compound; space group; case; method; result
ZrVF6; No. 225; ion: F, by: vacancy; the learned potential PET-OMat (on structures that it relaxed and DFT didn't); "Em for F vacancy migration (ML potential) 1.00 eV; F vacancy migration barrier for 3D diffusion (machine-learning potential) 1.00 eV"
BaSnF4; P4/nmm; ion: F, by: vacancy; the learned potential PET-MAD (on structures that it relaxed and DFT didn't); Em for F vacancy migration (ML potential) 0.14 eV
sodium lutetium tetrafluoride; No. 1; ion: F, by: vacancy; the learned potential PET-MAD (on structures that it relaxed and DFT didn't); "Em for F vacancy migration (ML potential) 0.44 eV; F vacancy migration barrier for 3D diffusion (machine-learning potential) 0.47 eV"